Computed values

With GGA-PBEsol, we obtain for Sn<sub>3</sub>Co<sub>8</sub>Ti<sub>4</sub>Si (R-3m) (with the lattice vectors of Mn<sub>4</sub>Co<sub>8</sub>Sn<sub>3</sub>Si) a net magnetic moment of 0.47 μB per atom.